Crystal & Case & Functional & Hirshfeld charge on Pt [e] & Charge on the hydroxy group from Hirshfeld population analysis [e] & Hirshfeld spin population ρ$_{spin}$(Pt) & Unpaired spin population on the hydroxyl ligand from Hirshfeld analysis \\
\hline
gaseous Pt(OH) & name: hydroxoplatinum & ωB97X-D3(BJ) & 0.16 & -0.16 & 0.81 & 0.19 \\